Calculated properties

Task: estimate the DFT-LDA result for monoclinic BrClPt in Cc.
Answer: calculated smallest direct gap 1.153 eV

Q: What does DFT-LDA give for tetragonal AlLiZn in P4mm?
A: The atomic volume is 16.0 Å³/atom.

Q: What does GGA-PBEsol give for HfZrO4 in P21 (-1.5% biaxial strain in the (010) plane)?
A: The ΔE vs. the undeformed cell is 7.889 meV atom⁻¹ and the ⟨σ$_∥$⟩ (tension positive) is -7.420 GPa.

Task: estimate the r²SCAN result for a nanosheet of TaTe$_2$.
Answer: work function 4.46 eV

Task: estimate the PW91 result for monoclinic ordered Mg$_{0.25}$Zn$_{0.75}$O in Cm (uniaxial [001] strain of +3%, laterally clamped).
Answer: ΔE vs. the undeformed cell 5.924 meV atom⁻¹ and uniaxial normal stress (compression negative) 5.380 GPa

Q: What does DFT-LDA give for orthorhombic Br$_6$Cs$_2$MgPb in Pmm2?
A: The calculated band gap is 1.90 eV.

Q: What does PET-OMat-S (machine-learned potential) give for hexagonal GaPt$_2$ in P$\bar{6}$2m?
A: The bulk elastic modulus is 195 GPa.

Q: What does PW91+U give for cubic perovskite BaO$_3$Ti?
A: The electron band mass is 0.66 mₑ.
As measured, BaO3Ti (P4mm) has an electron mass of 6.5 m_e.

Task: estimate the PBE+D3(BJ) result for NaCuInS3 in Imm2.
Answer: density of states within about 0.2 eV of the Fermi energy 0.421 states/eV per atom

Task: estimate the HSE06@PBE result for orthorhombic MgO$_5$Zr$_2$ in Cmcm (+1.5% equibiaxial strain in (001)).
Answer: calculated smallest direct gap 6.454 eV

Task: estimate the HSE result for monoclinic I$_4$PdPt in Pc.
Answer: calculated smallest direct gap 1.492 eV

Task: estimate the PBE+U result for triclinic BiNaO$_6$V$_2$ in P1.
Answer: magnetization M 0.00 Bohr magnetons per atom